Crystal & Space group & Theory & Remark & Result \\
\hline
Pd₂Ni₁₃ & P1̄, no. 2 & DFT-r2SCAN & - & stiffness matrix element C11 297 GPa; stiffness matrix element C12 139 GPa; stiffness matrix element C13 169 GPa; stiffness matrix element C22 289 GPa; stiffness matrix element C23 167 GPa; stiffness matrix element C33 271 GPa \\
Rb₅As₂Br₂ & Cmce, no. 64 & r2SCAN+rVV10 shifted to the HSE06 gap & - & calculated energy difference ΔE (absorption onset minus band gap) 0.72 eV; threshold energy for direct absorption of 10 per micrometer 1.40 eV; absorption coefficient at 589 nm from direct transitions 0.41 per μm; ideal solar conversion efficiency of a 0.5 micron thick PV cell without phonon-assisted absorption 6.6 % \\
Sn₂TiKCl₈ & P2/m, no. 10 & r2SCAN+U+rVV10 & - & K 3p electron count per atom (filled states) 6.0; centre of gravity of the occupied K 3p states with respect to the top of the valence band -12.44 eV; Ti 3d electron count per atom (filled states) 2.4; centre of gravity of the occupied Ti 3d states with respect to the top of the valence band -2.40 eV; Sn 5s electron count per atom (filled states) 1.9; centre of gravity of the occupied Sn 5s states with respect to the top of the valence band -5.08 eV \\
ZnAg₃Sc₆ & P2₁/m, no. 11 & DFT-r2SCAN & - & ρλ along the worst axis 41.5 ×10⁻¹⁶ Ω m² \\
C₅H₃Ag₂N₃O₅ & P2₁/c, no. 14 & r2SCAN+rVV10 & - & electron effective mass me* along the a direction 18 m₀ \\
Y₂Te₄O₁₁ & C2/c, no. 15 & DFT-r2SCAN & - & K 55.6 GPa \\
RhMg₂ & Pnma, no. 62 & DFT-r2SCAN & - & Rh 4d partial density of states at the Fermi level per eV per Rh atom 0.42 \\
RhZrSc₃ & C2/m, no. 12 & DFT-r2SCAN & - & density of states at the Fermi level 0.94 per eV per atom \\
K₂Fe(SO₄)₂·6H₂O & P2₁/c, no. 14 & r2SCAN+U & - & S 3p electron count per atom (filled states) 1.2; centre of gravity of the occupied S 3p states with respect to the top of the valence band -7.60 eV; O 2p electron count per atom (filled states) 5.0; centre of gravity of the occupied O 2p states with respect to the top of the valence band -4.97 eV \\
NiPSe₄ & C2/m, no. 12 & r2SCAN+rVV10 & metallic, and in good metals electrons carry most of the heat & B/G ratio 2.01; speed of longitudinal sound waves 3.54 km s⁻¹; transverse sound velocity 1.94 km s⁻¹; Debye velocity 2.16 km s⁻¹; Debye temp. 236 K; κL,min 0.56 W/m·K \\
IrSc₂Si & P2₁/m, no. 11 & DFT-r2SCAN & - & Sc 3d electron count per atom (filled states) 1.9; occupied Sc 3d band centre relative to EF -2.11 eV; Ir 5d electron count per atom (filled states) 8.1; occupied Ir 5d band centre relative to EF -2.91 eV; Si 3p electron count per atom (filled states) 3.2; occupied Si 3p band centre relative to EF -3.05 eV \\
InAg₂RhSc₄ & R3̄m, no. 166 & DFT-r2SCAN & - & stiffness matrix element C11 141 GPa; stiffness matrix element C12 82.7 GPa; stiffness matrix element C13 57.4 GPa; stiffness matrix element C33 177 GPa; stiffness matrix element C44 32.4 GPa; stiffness matrix element C14 -5.9 GPa \\
Zn₃MgY₂ & P3̄m1, no. 164 & DFT-r2SCAN & - & Y 4d partial density of states at the Fermi level per eV per Y atom 1.04; Zn 3d partial density of states at the Fermi level per eV per Zn atom 0.012 \\
K4LaNp3S8 & R-3m & r2SCAN+rVV10 & - & La-site Vzz 5.90 ×10²¹ V/m²; EFG asymmetry (La) 0.00; abs(CQ) for La 29.4 MHz; max. NQR freq. (La) 6.30 MHz \\
Co₂CaBP & I4mm, no. 107 & DFT-r2SCAN & - & real permittivity ε′ at 633 nm 0.73; imaginary permittivity ε″ at 633 nm 19 \\
Ga2SiF6 & Fm-3m & DFT-r2SCAN & - & energy spacing of the two uppermost valence bands 0.00 eV \\
C₃H₁₅Cl₃MnNO₃P & P2₁, no. 4 & r2SCAN+rVV10 & - & Js 0.21 T \\
Nb3Ru2Ir & Cmmm & DFT-r2SCAN & - & closest Nb–Ru contact distance 2.73 Å; closest Nb–Ir contact distance 2.78 Å \\
ULa₃K₄Te₈ & R3̄m, no. 166 & r2SCAN+rVV10 & - & calculated bandgap energy 0.5 eV \\
Al₃Pd₂La₅ & Cmcm, no. 63 & DFT-r2SCAN & - & Al 3p electron count per atom (filled states) 2.1; occupied Al 3p band centre relative to EF -1.51 eV \\
Pd₃RhTi₄ & P4/mmm, no. 123 & DFT-r2SCAN & - & formation energy from the elements -0.6 eV atom⁻¹ \\
Nb₂Ta₂Ti & C2/m, no. 12 & DFT-r2SCAN & - & lightness (L*) 75; a* coordinate in CIELAB color space 6; b* -1; chroma in the CIE L*a*b* colour space 6 \\
NiTmGe & Pnma, no. 62 & DFT-r2SCAN & - & plasma frequency 3.73 eV; r.m.s. Fermi speed 4.29 ×10⁵ m/s; figure of merit ρ0λ 16.0 ×10⁻¹⁶ Ω m²; smallest principal plasma frequency 3.28 eV; maximum plasma frequency 4.47 eV; best-axis ρλ 10.8 ×10⁻¹⁶ Ω m² \\
ErHo₃Cs₄Se₈ & R3̄m, no. 166 & r2SCAN+rVV10 & - & energy spacing of the two uppermost valence bands 0.00 eV \\